Calculations on tetragonal Zr5Se4 (I4/m) with DFT-PBEsol yield a bulk modulus of 84 GPa.

With DFT (r2SCAN), we obtain for a (100) slab of tetragonal ScZrAl (I4mm) (11.0 Å film) a surface energy of 1.78 J/m².

Calculations on the (010) surface of Cd4ZnS3Se2 (Cm) (4.1 Å film) with PET-MAD-S 1.6 (machine-learned potential) yield a surface energy of 0.34 J/m².

With r²SCAN+rVV10, we obtain for a (100) slab of tetragonal Hf2Ni2AlSb (I-42d) (10.5 Å film) (remark: doubtful: the gap is so narrow that the bands may be crossed or inverted) a calculated smallest direct gap of 0.096 eV.

With SOGGA, we obtain for the point defect Y_Ir (site 2 of 2) in tetragonal FeIr3 (P4/mmm) (1 in 24) a substitution energy of 0.43 eV.

With DFT-PBEsol, we obtain for Mg3La3Pt2Pd (P-62m) a lowest optical phonon at the zone centre (negative if imaginary) of 72.21 cm⁻¹.

Calculations on cubic NaAg3ZrSe4 (P-43m) with Hartree-Fock yield a calculated band gap of 7.58 eV.

In experiments on bulk ZnO (wurtzite, P63mc), the band gap is 3.2 eV. With DFT-PBEsol, we obtain for a (100) slab of orthorhombic ZnO (Pnma) (14.2 Å film) a calculated smallest direct gap of 0.967 eV.

Calculations on a (010) slab of monoclinic Al2Si2O7 (P21/c) (4.7 Å film) with hybrid DFT (HSE06) yield an electron affinity of 2.87 eV.

With EAM (force field), we obtain for orthorhombic Co5Ag3 (Imm2) a volume of 13.6 Å³ per atom.

With r²SCAN+rVV10, we obtain for a (11-20) slab of hexagonal Zr2NiP2 (P63/mmc) (7.5 Å film) a density of states within about 0.2 eV of the Fermi level of 0.611 states/eV per atom.

With hybrid DFT (HSE06), we obtain for ZrTi3V2C6 (C2/m) (remark: doubtful: it includes the strain energy of another functional's geometry) an energy of formation of -0.80 eV per atom.

With DFT (r2SCAN), we obtain for tetragonal BaPbCa2SbBiS (I4mm) (remark: doubtful: the cell and its end members may not have kept one structure) an energy of mixing from Ba2Ca2SbBiS and Pb2Ca2SbBiS in the I4mm structure of -16.86 meV/atom.

With DFT (r2SCAN), we obtain for SrMg2As2 (P-3m1) a volume of 25.0 Å³ per atom.

Calculations on tetragonal TiCo2Ni3Al4 (P4mm) with AM05 yield a density of states within about 0.4 eV of the Fermi level of 0.668 states/eV per atom.

Calculations on a (100) slab of triclinic CsTiSeS2 (P-1) (5.4 Å film) with AM05 yield an ionization potential of 4.59 eV.

With DFT (LDA), we obtain for a (100)-oriented slab of HfCuSi2 (about 7 Å thick, with Au for the outermost Cu) a calculated band gap of 0.00 eV.

With DFT (r2SCAN), we obtain for an isolated sheet of rhombohedral VMn3Te8 (R-3m) (1 layer) a density of states within about 0.2 eV of the Fermi level of 0.439 states/eV per atom, a spin polarisation near the Fermi level of 78.21 % and a largest spin moment on one atom of 3.603 μB.

Experimentally, Fe3Ge (Pm-3m) has a saturation moment per atom of 1.65 μB (cubic L1_2 (ε1), 0 K). With LDA (VWN), we obtain for Fe3Ge (Pm-3m) a net moment of 1.58 μB per atom.

Calculations on Ga substituting for Cd (site 3 of 4) in Cd4Zn4Se7Te (P3m1) (1 in 12) with vdW-DF2 yield a calculated widest gap near the Fermi level of 0.212 eV and a calculated gap between filled and empty levels of 0.000 eV.

With PBEsol+D3(BJ), we obtain for Au2GeBi2 (P-1) (remark: doubtful: it includes the strain energy of another functional's geometry) an energy of formation of -0.01 eV per atom.

With DFT-PBEsol, we obtain for an isolated sheet of trigonal CeH2P2O6 (P-3m1) (2 layers) an ionization potential of 6.64 eV.

Calculations on Cr2SbTe6 (P-31m) with hybrid DFT (HSE06) (remark: not the ground state) yield a calculated band gap of 0.00 eV.

Calculations on CaLaCuGa (F-43m) with DFT-PBEsol yield a density of states within about 0.2 eV of the Fermi level of 0.675 states/eV per atom, a mean Fermi velocity of 4.433 10⁵ m/s, a shear modulus (Hill average) of 26.27 GPa, a Young's modulus (Hill average) of 67.64 GPa, an elastic constant C11 of 77.27 GPa and an elastic constant C12 of 40.87 GPa.

With DFT-PBEsol, we obtain for the point defect Pb_In (site 2 of 7) in rhombohedral In7P6As (R3m) (1 in 21) (remark: doubtful) a net spin moment of the cell of 0.105 μB and a largest spin moment on one atom of 0.014 μB.

Calculations on Ca2Rh3Ni (R-3m) with DFT-PBEsol yield a density of states within about 0.4 eV of the Fermi level of 0.959 states/eV per atom.

With DFT (r2SCAN), we obtain for Rb2GeClI2Br (Immm) a hole mass (harmonic mean over directions) of 0.211 m_e, a shear modulus (Hill average) of 8.05 GPa, a Young's modulus (Hill average) of 20.86 GPa, a Poisson's ratio (Hill average) of 0.296, a longitudinal speed of sound in a polycrystal of 2.695 km/s and a transverse speed of sound in a polycrystal of 1.450 km/s.

Calculations on rhombohedral Nb2GaC (R3m) with DFT (r2SCAN) yield a density of states within about 0.4 eV of the Fermi level of 0.349 states/eV per atom.

Calculations on trigonal ordered LiBa0.5Ca0.5P (P-3m1) with DFT-PBEsol yield an elastic Debye temperature of 390.1 K.

Calculations on trigonal NaBa3Ta2O9 (P-3m1) with hybrid DFT (HSE06) yield a density of states within about 0.4 eV of the Fermi level of 0.503 states/eV per atom.

Calculations on the (110) surface of KTlSe3 (Cmc21) (18.0 Å film) with WC yield an ionization potential of 4.51 eV.

With r²SCAN+rVV10, we obtain for the point defect In_Cu^{×} in tetragonal CoCuIn2 (P4/mmm) (32-atom cell, from the pure elements) (remark: doubtful: it includes the strain energy of another functional's geometry) a defect formation energy of 1.22 eV.